First-principles data

At the GGA-PBEsol level, the Zn₄SSe₂Te (112̄0) surface in R3m (10.0 Å thick) shows an IP of 5.41 eV.

According to HSE06 hybrid DFT, BaLa₂Zn₃ in P4/mmm has a computed band gap of 0.00 eV.

According to mBEEF, the MnFe₃Co (110) surface in Imm2 (7.9 Å thick) (remark: doubtful: it includes the strain energy of another functional's geometry) has a surface energy per unit area of 2.15 J m⁻².

According to HSE06 hybrid DFT, Rb_Ba (12-fold site) in Ba₈Sr₆Ir in R3̄ (site fraction 1/16) has an average DOS within approximately ±0.4 eV of the Fermi level of 1.012 states/eV per atom.

According to HSE06 hybrid DFT, the V₂WMo₂ (101̄1) surface in R3̄m (10.8 Å thick) has a WF of 3.50 eV.

According to r2SCAN meta-GGA, Mg₂SiGePAs₃ in P1 has a computed band gap of 1.51 eV.

At the r2SCAN meta-GGA level, the Au₄Ag₃Sn₂ (001) surface in C2/m (17.1 Å thick) shows a WF of 4.26 eV.

At the GAM level, CuGa₂AsS₂ in I4̄m2 shows a photon energy at which the absorption coefficient reaches 10 μm⁻¹ of 2.276 eV, a reflectivity R(λ = 589 nm) of 26.93 %, an index of refraction at 589 nm of 3.089, an absorption index k at 589 nm of 0.433, an index of refraction at 193 nm of 1.959 and an absorption index k at 193 nm of 2.600.

According to PET-OMat-S (machine-learned potential), Sr₂AuSb in Fm3̄m has an average volume per atom of 31.1 Å^3/atom.

At the vdW-DF2 level, the (101) surface of Nb4GaGe in P4/mcc (8.0 Å film) (remark: doubtful: it includes the strain energy of another functional's geometry) shows a surface energy per unit area of 1.62 J m⁻².

At the vdW-DF2 level, Mg₄SeO₃ in Pm3̄m (remark: doubtful: the cell and its end members may not have kept one structure) shows an E_mix (ref. MgO and MgSe, both Fm3̄m) of 517.2 meV atom⁻¹.

At the HSE06 hybrid DFT level, neutral V_Si (next to 1 Mo, 5 Si and 4 W) in WMoGeSi₃ in P4/mmm (48-atom supercell, referenced to the pure elements) (remark: doubtful: it includes the strain energy of another functional's geometry) shows an energy of formation of 3.37 eV.